Si [Fd-3m], ordered alloy with Ge on 1 of 16 Si sites, neutral Si15Ge cell of symmetry F-43m, in tension along [111], other stresses relaxed by r²SCAN (remark: not checked against measurements; earlier instabilities weren't tested) → ideal tensile strength (first peak of the true stress) 20.9 GPa, engineering tensile strain at the peak stress 17.5 %, change in the ideal tensile strength from the pure host's -2.3 %